{"formula": "a-HfO2 with 6.7 F/nm²", "case": "reaction HfI* + 3 F* → Hf vacancy + HfF3I(g) at a top Hf atom (originally bonded to 5 F and 1 O), surface unit cell of 1.19 nm²", "xc": "r²SCAN+rVV10", "remark": "not checked against measurements; one patch of a glass that a learned potential made; the surface is metastable, as it has a lower form", "etch product desorption energy [eV]": 4.34}